Cs2NbSeS2 [C2/m] by r²SCAN+rVV10 → effective mass of holes in the b direction 1.3 m_e, hole effective mass along the c axis 11 m_e
AgPd6W [P4/mmm, tetragonal] by r²SCAN (remark: metallic, and in good metals electrons carry most of the heat) → K/G 2.45, longitudinal acoustic velocity 4.79 km s⁻¹, transverse elastic wave velocity v_t 2.47 km s⁻¹, Debye velocity 2.76 km s⁻¹, Debye temperature 332 K, minimum lattice thermal conductivity 0.88 W/m-K